DFT results

With DFT-r2SCAN, we obtain for ThFeC (P4₂/mmc) a K0 of 134 GPa.

With DFT-r2SCAN, we obtain for Hg₂CdF₆ (Cmce) a K0 of 71 GPa.

Calculations on Cu₅FeSc₆O₁₃ (P3m1) with r2SCAN+U yield a K0 of 155 GPa.

Calculations on Zr₂VMn₃ (P6₃/mmc) with DFT-r2SCAN yield a K0 of 77 GPa.

Calculations on Cr2TiO6 (P42/mnm) with r2SCAN+U yield a K0 of 237 GPa.

With DFT-PBEsol, we obtain for YNi₂Pd₄ (Cmmm) a K0 of 166 GPa.

With DFT-r2SCAN, we obtain for Y₃ZrH₈ (Pm-3m) a K0 of 96 GPa.

With r2SCAN+rVV10, we obtain for CaBr₂F₈ (I422) a K0 of 37 GPa.

With DFT-r2SCAN, we obtain for ThMn₃Ga₂ (P6/mmm) a K0 of 80 GPa.

Calculations on Th₂SnO₂ (I4/mmm) with DFT-r2SCAN yield a K0 of 112 GPa.

Calculations on TlPb₂SbO₄ (Pmn2₁) with r2SCAN+rVV10 yield a K0 of 27 GPa.

With DFT-r2SCAN, we obtain for Cu₂SiS₃ (Imm2) a K0 of 89 GPa.

With DFT-r2SCAN, we obtain for Dy₂MgS₄ (Pbam) a K0 of 79 GPa.

With DFT-PBEsol, we obtain for Co2Te3 (R-3) a K0 of 83 GPa.

Calculations on WP (I4₁md) with DFT-r2SCAN yield a K0 of 256 GPa.

With DFT-r2SCAN, we obtain for FePdP (Pnma) a K0 of 156 GPa.